Calculated properties

Au1 Fe2 Pd1 (space group P4/mmm); DFT (r2SCAN); μ_0M_s 1.35 T; spin polarisation P(EF) -66 %
Hf3Nb3Sn2 (space group R32); DFT (r2SCAN); orbital-resolved DOS at EF for Hf 5d (eV⁻¹ per Hf atom) 1.27; orbital-resolved DOS at EF for Nb 4d (eV⁻¹ per Nb atom) 1.60; orbital-resolved DOS at EF for Sn 5s (eV⁻¹ per Sn atom) 0.030; orbital-resolved DOS at EF for Sn 5p (eV⁻¹ per Sn atom) 0.28